According to HSE06, pyrophanite (MnTiO3) (structure optimized with r2SCAN+U) has a theoretical band gap of 3.57 eV.